Calculated properties

r2SCAN on HSE06 geometries gives a vacancy–gallium defect pair (VIn–GaZn) in monoclinic InGaZnO4 (indium gallium zinc oxide) [P2/m] (Ga and Zn ordered in rows, charge -1, spin 1/2, on the In site with 6 O at a mean 2.19 Å, about Cs symmetry, nucleus: In with 6 O at 2.10 to 2.27 Å, 2.22 Å from the atom with the most spin, mean of 2 alike) (remark: the isotropic part lacks core polarization) an isotropic ¹¹⁵In hyperfine coupling a of -80.8 MHz and an axial ¹¹⁵In hyperfine coupling b (A∥ = a + 2b) of -2.42 MHz.
r2SCAN on HSE06 geometries gives a vacancy of In in bixbyite In2O3 [Ia-3] (charge +2, spin 3/2, on the In site with 6 O at a mean 2.19 Å, about C2 symmetry, nucleus: In with 6 O at 2.13 to 2.23 Å, 2.18 Å from the atom with the most spin, mean of 2 alike) (remark: a lower, rearranged state exists; the state is in doubt; the ground state is unsure; the isotropic part lacks core polarization) an isotropic ¹¹⁵In hyperfine coupling a of -33.6 MHz and an axial ¹¹⁵In hyperfine coupling b (A∥ = a + 2b) of -0.74 MHz.